DFT results

Compound, Space group, Case, Theory, Remark, Result
Sn4GeS4Se6, P3m1, "Bi substituting for Sn (site 2 of 4), 1 in 12", HSE06+D3(BJ), -, calculated energy gap between occupied and unoccupied states 0.000 eV
Hf₃Pt₂S₃Se₇, "P3m1, trigonal", "neutral Hf vacancy (site 1 of 3), 45-atom supercell", HSE06+D3(BJ), -, calculated energy gap between occupied and unoccupied states 0.000 eV
Ca₃ZnMnO₆, "R3̄c, rhombohedral", "Cu incorporated on the Zn sublattice, 1 in every 4 substituted", GAM, not the ground state, calculated energy gap between occupied and unoccupied states 0.720 eV
In₂Ga₄As₅Sb, "Pm, monoclinic", "neutral As vacancy (site 2 of 5), 48-atom supercell", SCAN+rVV10, -, calculated energy gap between occupied and unoccupied states 0.000 eV
RbGeSbBr₆, "P312, trigonal", "neutral Br vacancy, 27-atom supercell", DD-RSH-CAM, -, calculated energy gap between occupied and unoccupied states 2.328 eV; net magnetic moment of the simulation cell (spin only) 1 μB; maximum site-projected spin moment 0.526 μB
scheelite-type barium tungsten oxide, "I4₁/a, tetragonal", "Ru incorporated on the W sublattice, 1 in every 4 substituted", HSE06, -, calculated energy gap between occupied and unoccupied states 2.533 eV; net magnetic moment of the simulation cell (spin only) 2 μB; maximum site-projected spin moment 0.950 μB
H2VSeO5, P-1, -, HSE06+D3(BJ), -, calculated energy gap between occupied and unoccupied states 3.319 eV; maximum site-projected spin moment 1.069 μB
wolframite-type nickel(II) molybdate, -, "Au incorporated on the Ni sublattice, 1 in every 4 substituted", HSE06, not the ground state, calculated energy gap between occupied and unoccupied states 0.789 eV; net magnetic moment of the simulation cell (spin only) 7 μB; maximum site-projected spin moment 1.742 μB
2H-tungsten telluride, -, "As incorporated on the W sublattice, 1 in every 8 substituted", HISS, -, calculated energy gap between occupied and unoccupied states 0.000 eV
ordered Sn₀.₄Si₀.₆, "I4̄m2, tetragonal", "neutral Sn-on-Si antisite defect (site 1 of 3), 30-atom supercell", SOGGA11, -, calculated energy gap between occupied and unoccupied states 0.000 eV
BaZnCr₂O₈, "R3̄, rhombohedral", "neutral Zn-on-Cr antisite defect, 36-atom supercell", PBEsol, -, calculated energy gap between occupied and unoccupied states 0.000 eV
Fe₂Ge₃, "P4̄c2, tetragonal", "neutral Ge vacancy (5-fold site), 40-atom supercell", PBEsol, -, calculated energy gap between occupied and unoccupied states 0.000 eV